DFT results

Sc₂BiSe [P6̄m2]; DFT-r2SCAN; volume: 24.2 Å³ per atom
Pu₂Al₃Si₄ [Cmce]; DFT-r2SCAN; volume: 18.0 Å³ per atom
Sm2Hf2O7 [Fd-3m]; DFT-r2SCAN; volume: 13.5 Å³ per atom
MgGa₂SnN₄ [Pmn2₁]; r²SCAN+rVV10; volume: 12.5 Å³ per atom